| Formula | Space group | Case | Functional | Vacuum work function [eV] |
|---|---|---|---|---|
| SmMg2Pt intermetallic | Cmcm | (130) surface plane | r²SCAN | 3.50 |